Task: estimate the GGA-PBE result for tetragonal SrPbTi₂O₆ [No. 123] (under 9 GPa).
Answer: volume 12 A^3/atom

Task: estimate the GGA-PBE result for rhombohedral Cs₄MnAs₂Cl₁₂ [No. 166].
Answer: theoretical band gap Eg 1.7 eV